DFT results

Compound  Case  Method  Remark  ΔZPE of adsorption [eV]  net atoms-in-molecules (AIM) charge of the adsorbate [e]  Work function change upon adsorption at one adsorbate per 1.75 nm² [eV]  Highest-frequency harmonic mode of the adsorbate [1/cm]
Zn(C2H5)(acac) surface species on the (110) facet of Mo  acac: acetylacetonate  rev-vdW-DF2  some starts fell apart, so it may be short-lived  -0.11  -1.26  -0.51  3072